Computed values

Q: What does r²SCAN+rVV10 give for Nb₃SIBr₃Cl₃ in P3m1?
A: The valence-band separation Ev1 − Ev2 is 0.00 eV.

Q: What does DFT-r2SCAN give for BaMg₂In₄Al in R3̄m?
A: The main component Vzz of the EFG tensor at Ba is -2.15 ×10²¹ V/m², the EFG asymmetry (Ba) is 0.00, the magnitude of CQ(Ba) is 12.3 MHz, the highest ν_NQR(Ba) is 6.13 MHz, the main component Vzz of the EFG tensor at Mg is 0.31 ×10²¹ V/m² and the EFG asymmetry (Mg) is 0.00.

Q: What does DFT-r2SCAN give for PbAl₂Ti₂O₈ in P3̄?
A: The main component Vzz of the EFG tensor at Ti is -1.94 ×10²¹ V/m², the EFG asymmetry (Ti) is 0.00, the magnitude of CQ(Ti) is 11.6 MHz and the highest ν_NQR(Ti) is 2.49 MHz.

Q: What does DFT-r2SCAN give for Ba₂Pt₂Zn in Immm?
A: The DOS at the Fermi level is 0.59 per eV per atom.

Q: What does DFT-r2SCAN give for Na₃LiZnTeO₆ in C2?
A: The Bader volume averaged over Na sites is 7.7 Å^3, the Bader volume averaged over Li sites is 3.1 Å^3, the Bader volume averaged over Zn sites is 9.1 Å^3, the Bader volume averaged over Te sites is 8.6 Å^3 and the Bader volume averaged over O sites is 14.4 Å^3.

Task: estimate the DFT-r2SCAN result for BaLa₅In₆ in P2/m.
Answer: R(450 nm) 56 %, R(550 nm) 60 %, R(633 nm) 60 % and R(650 nm) 59 %

Q: What does DFT-r2SCAN give for Ca12Zn6In in Im-3?
A: The ΔHf is -0.22 eV per atom.

Task: estimate the r²SCAN+rVV10 result for C₁₆H₁₂AgClN₂O₄S in P1̄.
Answer: B/G 3.12, longitudinal wave velocity 3.13 km/s, transverse sound velocity 1.49 km/s, Debye sound velocity vD 1.67 km/s, TD 225 K and κL,min 0.70 W/m·K